DFT results

formula  symmetry  theory  result
Y2ZrIr3  P63/mmc  r2SCAN  width of the photon-energy range with hyperbolic dispersion 0.00 eV; mean interband ε″ (800–2500 nm) 38
Ca2MnPt3Si4  P-4m2  r2SCAN  free-carrier plasma frequency 3.15 eV; Fermi-surface rms average of v_F 3.86 ×10⁵ m/s; ρλ 20.8 ×10⁻¹⁶ Ω m²; lowest free-carrier plasma energy 2.07 eV; Drude plasma energy (maximum over directions) 3.57 eV; ρ_0λ along the best axis 16.7 ×10⁻¹⁶ Ω m²
Sr2CrVO6 (strontium chromium vanadium oxide)  Fm-3m, #225  r2SCAN+U  electron effective mass 0.94 m₀
CaFeO2Cl  C2/m, #12  r2SCAN+U  average Bader volume of Ca 12.8 Å3; average Bader volume of Fe 8.6 Å3; average Bader volume of O 14.3 Å3; average Bader volume of Cl 31.3 Å3